{"formula": "amorphous CaMgSi2O6", "case": "reaction Mg-O + HF → Mg-F + H-O of one molecule with one Mg-O bond, at one 1.92 Å bond picked for a low transition state, with the attacked Mg bonded to 5 O, and the leaving O to 1 Si, 1 Mg and 1 Ca at angles of 119° and 131° to the bond, in the product", "xc": "r2SCAN+rVV10", "remark": "a learned potential made the glass; other bonds change too; the molecule falls apart with no barrier; the attacked bond doesn't fully break", "internuclear distance r between the attacked magnesium and the leaving oxygen [Å]": 2.10, "distance between the attacked Mg and the F of the molecule [Å]": 2.01, "separation between the incoming molecule's F and the transferred H [Å]": 1.70, "separation between the departing oxygen and the hydrogen being transferred [Å]": 0.99}